Computed values

Compound	Space group	Method	Computed band gap [eV]
rhombohedral NaP3	R-3m	HSE06@PBE	1.25